We ran r2SCAN meta-GGA on an O atom (bonded to 1 Ga and 2 Zn; 3.11 Å from the defect) at an O vacancy holding one H (charge +1; as H on metal; the missing O was bonded to 1 In, 2 Ga and 1 Zn; nearest metals Ga at 2.0 Å, Ga at 2.0 Å, Zn at 2.1 Å, In at 2.4 Å and Zn at 3.7 Å) in low-density non-crystalline InGaZnO4 (mass density 5.24 g/cm³) (remark: such values missed their lab check; a learned potential made the glass; the structure isn't a minimum in HSE06) and found that its ¹⁷O quadrupole coupling constant (C_Q) is 4.27 MHz and its electric field gradient asymmetry parameter is 0.30.

When SiF2 adsorbed on α-cristobalite SiO2(101) with 4.9 × 10¹⁴ single silanols per cm² (coverage 0.61 per nm², intact) is calculated with r2SCAN+rVV10 (remark: at best metastable, as a reacted form is lower in r2SCAN+rVV10), the surface preparation energy (distortion to the adsorption geometry) is 0.21 eV, the E_def(adsorbate) is 0.07 eV, the adsorbate-surface interaction energy E_int at the adsorbed geometry is -1.08 eV, the nonlocal vdW term of the adsorption energy is -0.14 eV, the change in zero-point energy upon adsorption is 0.04 eV and the highest harmonic wavenumber of the adsorbate is 762 cm^-1.

When the reaction OH* + aniline → NHPh* + H2O on β-Si3N4(0001) with 6.0 OH/nm² and 6.0 NH/nm² (1.50 nm² cell, gas at 10 Pa) is calculated with transition-state theory on HSE06-D3(BJ)//r2SCAN+rVV10 (remark: r2SCAN+rVV10 missed its lab check on sticking probabilities; the slab has a lower form), the Arrhenius activation energy Ea with the adsorbed state as initial state, T = 250 °C is 2.58 eV, the decadic logarithm of the rate coefficient in s⁻¹ for reaction out of the adsorbed state at 250 °C is -13.2, the log kb (base 10, backward reaction, s⁻¹) at 250 °C is -3.5 and the log10 of the fraction of impinging molecules that react at 250 °C is -23.4.

When a C atom (bonded to 3 H and In; C-In 2.18 Å) of intact adsorbed InMe3 on bare monoclinic-phase HfO2 (-111) substrate (coverage 0.76 per nm²) is calculated with r2SCAN ΔSCF on r2SCAN+rVV10 geometries (remark: its lab check passed, but had no case like this), the binding energy Eb of the carbon 1s level with respect to the vacuum level of the surface without adsorbates (calibrated to one measured line) is 288.73 eV.

We ran RPBE//r2SCAN+rVV10 on the reaction Ge2H6(g) + H* → GeH3* + GeH4(g) (exchange with a surface group; the molecule's Ge atom gives one of its own H atoms to the leaving group, and takes the surface's) at a surface Si atom on H-covered Si(001)-2×1, strained by +1.5% in its plane (2.44 nm² cell) (remark: not checked against measurements) and found that its Ea from the adsorbed state is 1.23 eV, its transition-state energy relative to the separated reactants is 1.59 eV, its Ea,rev (from adsorbed products) is 1.39 eV and its overall activation energy, largest rise from any state to a later one, with desorption included is 1.59 eV.

When an O atom (bonded to 3 Ga; 3.82 Å from the defect) at interstitial H (charge +1; as a hydroxyl; nearest metals Ga at 2.4 Å, Ga at 2.5 Å, Ga at 2.6 Å, Ga at 2.6 Å and Ga at 2.7 Å) in amorphous form of Ga2O3 is calculated with HSE06 on r2SCAN geometries (remark: such values missed their lab check; a learned potential made the glass), the ¹⁷O quadrupole coupling constant (C_Q) is 5.48 MHz.

We ran r2SCAN meta-GGA on Co at the [1-210](20-21) STGB in hcp Ru (tilt axis [1-210], boundary plane (20-21)) (one solute atom per 0.72 nm²) (remark: only its sign was checked against measurements; the host has moments that may be an artifact) and found that its Rice-Wang change in cleavage work per impurity atom (negative when embrittling), impurity at its minimum-energy site on either cleaved surface is -0.42 eV and its change in ideal work of separation per area, solute in its most stable free-surface site on either side is -0.09 J m-2.

We ran r2SCAN meta-GGA on Sc on In's site at the antiphase boundary on (110) in InP [F-43m] (after sliding sideways from the ideal structure, charge 0) (remark: not checked against measurements) and found that its segregation energy at the site closest to the fault plane (negative = bound) is 0.763 eV and its E_seg at the most stable site near the fault, negative for binding is -0.061 eV.

We ran r2SCAN on r2SCAN+rVV10 geometries on a surface Mo atom (bonded to H and 10 Mo, and to 2 C of the adsorbate; 0.1 Å above the adsorbate-free surface's top heavy atom) beside the adsorbed product of the step Et* → CH2=CH2* + H* (earlier: Et is adsorbed alone) on bare Mo(110) (coverage 0.89 per nm²) (remark: the product may have lower forms) and found that its atoms-in-molecules (AIM) charge on Mo in the ground state is 0.46 e and its Bader atomic charge q(Mo) in the core-hole final state, hole charge counted is -0.01 e.

When the Σ3 (22-1)/(001)[1-10] asymmetric tilt grain boundary in rock-salt TiC is calculated with PBEsol + Landauer transport (remark: the same calculation in r2SCAN missed its lab check on pure metals' clean boundaries), the specific resistance is 24.7 fΩ m², the mean electron reflection probability for incidence from the (22-1) grain is 89.1 %, the mean electron reflection probability for incidence from the (001) grain is 88.2 % and the conductance per area from the Landauer formula is 0.03581 ×10¹⁵ S/m².

We ran r2SCAN meta-GGA on interstitial H (charge 0; as H on metal; nearest metals Zn at 1.7 Å, Zn at 1.9 Å, Zn at 2.5 Å, Zn at 3.1 Å and Zn at 3.1 Å) in amorphous InZnO_x (In/Zn = 1/1) (remark: not checked against measurements; a learned potential made the glass; the structure isn't a minimum in HSE06; this form is never the stable one in HSE06) and found that its square root of the second central moment of the full EPR spectrum due to In, Ga and H hyperfine interactions is 15.2 mT, its standard deviation of the complete electron paramagnetic resonance line shape from hyperfine coupling to all indium, gallium and hydrogen nuclei but the single largest contributor is 5.4 mT and its participation ratio (PR) of the spin density as a fraction of a roughly 160-atom cell is 0.049.

When the reaction O-AlMe(OiPr)* → O-AlHMe* + Me2C=O (β-hydride elimination; following O-H* + AlMe2(OiPr) → O-AlMe(OiPr)* + CH4; the grafted Al is bonded to one O and one OH of the surface) on hydroxylated α-Al2O3(0001) surface (15.3 bridging OH nm⁻²) (1.37 nm² cell) is calculated with ωB97M-V//r2SCAN+rVV10 (remark: not checked against measurements), the reaction energy ΔEr to the isolated products is 2.53 eV, the reaction energy to the adsorbed products, before desorption is 1.85 eV and the desorption energy of the gas-phase product is 0.68 eV.

When a C atom (in C6H5S; bonded to H and 2 C; one of 5 alike) of reacted PhSH (split into C6H5S (on Zr) and H (on O)) on hydroxylated monoclinic ZrO2(-111), with 4.5 bridging OH per nm² (coverage 0.75 per nm²) is calculated with r2SCAN+rVV10 (remark: other products may be lower), the carbon–hydrogen bond length is 1.08 Å, the bond distance R(C–C) is 1.39 Å and the height above the topmost non-hydrogen atom of the adsorbate-free surface is 2.2 Å.

When gaseous RuClBr⁺ (cation of: bromochlororuthenium) is calculated with ωB97M-V//ωB97X-D3(BJ), the spin degeneracy of the electronic ground state is 4.

We ran r2SCAN meta-GGA on Y on Al's site next to a vacancy of Al in wurtzite AlN [P63mc] (net spin 1 μB at charge -2 and 0 μB at charge -3, in a metastable form at charge -2) (remark: such values missed their lab check) and found that its E(q = -2, Req of q = -3) − E(q = -2, Req of q = -2) is 0.61 eV, its Huang–Rhys factor in charge state -2, starting from the geometry of charge state -3 is 14, its effective phonon energy ħΩ in charge state -2, along the -2/-3 configuration coordinate is 34 meV, its E(q = -3, Req of q = -2) − E(q = -3, Req of q = -3) is 0.72 eV, its Huang–Rhys factor in charge state -3, starting from the geometry of charge state -2 is 18 and its effective phonon energy ħΩ in charge state -3, along the -2/-3 configuration coordinate is 33 meV.

We ran r2SCAN meta-GGA on a freestanding 0.83 nm (111) film of Cu [Fm-3m, cubic] (4 atomic layers) (remark: this method missed its lab check on elements' work functions) and found that its work function is 4.82 eV.

We ran r2SCAN-D4//ωB97X-D3(BJ) on gaseous TiS (name: titanium monosulfide) (remark: the singlet is spin-contaminated, so the true gap is probably about twice this) and found that its ΔE(triplet → singlet) excluding zero-point energy is 0.42 eV.

When a neutral Ge atom on Si's site in clean Si(001)-2×1, calculated in a cell of four dimers (1.18 nm² cell) is calculated with r2SCAN+rVV10 (remark: its k-points omit Γ, so the gap may be too wide), the highest occupied level of the slab (with Ge in the sixth atomic layer, relative to vacuum) is -5.33 eV, the lowest unoccupied level of the slab (with Ge in the sixth atomic layer, relative to vacuum) is -4.88 eV, the highest occupied level of the slab (with Ge in the ninth atomic layer, relative to vacuum) is -5.33 eV and the lowest unoccupied level of the slab (with Ge in the ninth atomic layer, relative to vacuum) is -4.88 eV.

When a Si-for-B substitution (Si_B) in cubic BAs [F-43m, cubic] (charge +1, no free-carrier scattering, 1e20 defects/cm³) is calculated with HSE06 (partly with r2SCAN force constants) + T-matrix and Boltzmann transport (remark: the same calculation in r2SCAN missed its lab check on dopants that give free carriers), the κL at 200 K is 412 W m⁻¹ K⁻¹, the κL at 400 K is 258 W m⁻¹ K⁻¹ and the κL at 600 K is 193 W m⁻¹ K⁻¹.

We ran ωB97X-D3(BJ) on gaseous SiMeI (name: iodo(methyl)silicon) and found that its E_ZPE is 1.003 eV, its lowest harmonic vibrational wavenumber is 103 cm^-1 and its highest harmonic vibrational frequency is 3138 cm^-1.

When SiF4* → SiF3* + F* on the Si-terminated tetragonal MoSi2(112) surface is calculated with harmonic transition-state theory on r2SCAN+rVV10//rev-vdW-DF2 (remark: the same calculation in rev-vdW-DF2 missed its lab check on barriers; DFT didn't follow the whole path), the log10(kf/s⁻¹) at 200 °C is 2.1, the log10(kf/s⁻¹) at 300 °C is 3.8, the log10(kf/s⁻¹) at 400 °C is 4.9, the log10(k_rev/s⁻¹) at 300 °C, per site at unit coverages is -4.7 and the common logarithm of the reaction probability per molecule striking the surface from the gas at 300 °C is -9.0.

We ran DFT (PBEsol) on LuNiBC [P4/nmm, tetragonal] (r2SCAN structure) and found that its ⟨vF⟩ is 5.75 ×10⁵ m/s.

We ran r2SCAN meta-GGA on an As• defect bonded to one each of Al, Ga and In near the Al2O3/In0.5Ga0.5As(001) (As-terminated) interface (1.1 Å into the In0.5Ga0.5As from interface 1, the upper As-terminated (001) face of In0.5Ga0.5As against Al2O3, total charge +1, reaction: As-H + H on an anion → bare As + H2) (remark: one path at one site in one model; the bonds that change differ from those named; not checked against measurements) and found that its reactant-state energy relative to the separated neutral dangling bond, H2 gas molecule and hole at the top of the In0.5Ga0.5As valence band is -0.18 eV, its transition state energy (ETS) with respect to the isolated neutral DB, gaseous H2 and a hole at the In0.5Ga0.5As valence band edge is 0.74 eV and its energy of the final configuration relative to an isolated uncharged dangling bond, H2 in vacuum and a hole at the valence-band maximum of In0.5Ga0.5As is -0.01 eV.

When an O atom (neighbours Ga at 1.90 Å (which has 4 O), Zn at 1.94 Å (4 O), Zn at 1.98 Å (3 O), Zn at 2.06 Å (4 O); 3.45 Å from the defect) at an O vacancy (charge 0; the missing O was bonded to 4 Zn; nearest metals Zn at 1.5 Å, Zn at 1.8 Å, Zn at 1.9 Å, Zn at 2.8 Å and Zn at 3.3 Å) in a-In–Ga–Zn–O with cation ratio In:Ga:Zn = 1:1:4 (1 eV broadening, energy scale calibrated to ZnO's measured peak) is calculated with r2SCAN with half a core hole (remark: not checked against measurements; a learned potential made the glass), the height of the only peak in the O K-edge absorption cross-section is 1.71 Mb.